Calculated properties

Within DFT-HSE06, tetragonal BeSiSb2 (110) [I-42d, no. 122] (Sb-terminated, with BeSi beneath, from the bulk band edges) is found to have an electron affinity of 4.05 eV. Within DFT-HSE06, the (110) surface of MgSnAsP [Cc] (ending in half a plane of As over Mg, from the bulk band edges) is found to have an electron affinity of 3.44 eV.